Simulation summary

## AgMg2InTe4 [I-42m]
r2SCAN+rVV10 results
theoretical E_gap: 1.65 eV